Calculated properties

compound & system & method & remark & result \\
\hline
amorphous Ga$_{2}$O$_{3}$ & Ga atom (bonded to 5 O; 2.38 Å from the defect) at interstitial H (charge -1; as a hydroxyl; nearest metals Ga at 2.4 Å, Ga at 2.4 Å, Ga at 2.5 Å, Ga at 3.0 Å and Ga at 3.2 Å) & HSE06 on r²SCAN geometries & such values missed their lab check; a learned potential made the glass; metals trap two of the electrons & ⁷¹Ga C_Q -8.6 MHz \\
amorphous In-Ga-Zn oxide (In:Ga:Zn = 1:4:1) & Ga atom (bonded to 4 O at 1.76 to 1.99 Å), defect-free, quenched sample 7 & r²SCAN with semicore states & such values missed their lab check; a learned potential made the glass; the sign means little, as η is near 1 & ⁷¹Ga C_Q -39.3 MHz \\
amorphous InGaZnO$_{4}$ & Ga atom (bonded to 4 O; 3.91 Å from the defect) at an O vacancy holding one H (charge -1; as H on metal; the missing O was bonded to 2 In and 2 Zn; nearest metals Zn at 1.8 Å, Zn at 2.0 Å, In at 2.1 Å, In at 2.6 Å and Zn at 3.8 Å) & HSE06 on r²SCAN geometries & such values missed their lab check; a learned potential made the glass; it may ionize in a larger cell; metals trap two of the electrons, and in HSE06 such forms are almost never as stable as charge +1 & ⁷¹Ga C_Q -12.5 MHz \\
amorphous Ga-Zn oxide (Ga:Zn = 5:1) & Ga atom (bonded to 4 O; 3.95 Å from the defect) at interstitial H (charge -1; as a hydroxyl; nearest metals Ga at 2.3 Å, Ga at 2.4 Å, Ga at 2.6 Å, Ga at 2.7 Å and Zn at 3.1 Å) & r2SCAN & such values missed their lab check; a learned potential made the glass; metals trap two of the electrons & ⁷¹Ga C_Q 13.0 MHz; η (EFG) 0.80 \\
amorphous InGaZnO_x (In/Ga/Zn molar ratio 1/3/2) & Ga atom (bonded to 4 O; 3.68 Å from the defect) at an O vacancy with one H 2.5 Å away (charge -1; as H on metal; the missing O was bonded to 2 In, 1 Ga and 1 Zn; the metals nearest to the vacant site are In at 1.8 Å, In at 1.9 Å, Ga at 2.3 Å, Zn at 2.5 Å and Zn at 3.7 Å) & LAK on r²SCAN geometries & such values missed their lab check; a learned potential made the glass; metals trap two of the electrons, and in HSE06 such forms are almost never as stable as charge +1 & ⁷¹Ga C_Q 17.2 MHz \\
amorphous Ga-Zn mixed oxide with a molar Ga-to-Zn ratio of 1:2 & Ga atom (bonded to 4 O at 1.81 to 1.87 Å) (the higher in coupling of 2 such), sample 5, generated by quenching, no defect introduced & r²SCAN with semicore states & such values missed their lab check; a learned potential made the glass & ⁷¹Ga C_Q 14.7 MHz \\
amorphous Ga-Zn mixed oxide with a molar Ga-to-Zn ratio of 1:1 & Ga atom (bonded to 4 O; 2.50 Å from the defect) at an O vacancy (charge +2; the missing O was bonded to 2 Ga and 1 Zn; nearest metals Zn at 2.1 Å, Ga at 2.1 Å, Ga at 2.5 Å, Ga at 3.1 Å and Ga at 3.7 Å) & r2SCAN & such values missed their lab check; a learned potential made the glass; includes a lasting rearrangement of the glass & ⁷¹Ga C_Q 49.3 MHz; η (EFG) 0.17 \\
amorphous InGaZnO_x (In/Ga/Zn molar ratio 3/2/1) & Ga atom (bonded to 4 O at 1.83 to 1.89 Å) (the lower in coupling of 2 such), sample 7, generated by quenching, no defect introduced & LAK on r²SCAN geometries & such values missed their lab check; a learned potential made the glass & ⁷¹Ga C_Q -13.7 MHz \\